DFT results

amorphous WO3 with 4.1 OH per nm² (a model of tungsten's native oxide) versus amorphous Si3N4 with 4.3 NH2 and 4.3 NH per nm², initial uptake of bis(acetylacetonato)dioxomolybdenum with no inhibitor, precursor at 10 Pa
functional: transition-state theory on rev-vdW-DF2//r²SCAN+rVV10 (no better than guessing on published processes)
remark: this method missed its lab check on sticking probabilities; first steps on ideal surfaces, not a film's selectivity; one patch of a glass that a learned potential made; the limits are for a further step that takes 1 s or no time; the slab has a lower form; this approach missed its lab check on selectivity; uptake on Si3N4 may be too low; uptake on oxidised W is rough
lower limit of log10 of the uptake rate on oxidised W over that on Si3N4 (250 °C): -2.1
lower limit of log10 of the uptake rate on oxidised W over that on Si3N4 (350 °C): -4.1
upper limit of log10 of the uptake rate on oxidised W over that on Si3N4 (250 °C): -0.6
upper limit of log10 of the uptake rate on oxidised W over that on Si3N4 (350 °C): -0.6